Computed values

1. RuCl3 adsorbed on Ru/Si-terminated CsCl-type RuSi(110): rev-vdW-DF2 d_min(Ru–Si), adsorbate Ru to surface Si 2.37 Å, shortest ruthenium-ruthenium bond from adsorbate to surface 2.86 Å, d_min(Cl–Ru), adsorbate Cl to surface Ru 2.37 Å, longest Ru-Cl bond length in the adsorbate 2.37 Å